Pca2_1 HfO2 (001) slab in vacuum (6 cation layers), polar axis ∥ c, per 1×2 cell of 52 Å²: 2 OH⁻ on the positive face, 2 H⁺ on the negative face, 2 La-for-Hf substitutions, 1 O vacancy, with La in the surface cation layer at the positive end of the polarization; one-shot HSE06 on r2SCAN+rVV10 orbitals and geometries (remark: the same calculation in r2SCAN+rVV10 missed its lab check; the doped film is only metastable with the dopants in the middle); dopant segregation energy (mid-film reference, negative when segregation is favored) -0.892 eV per La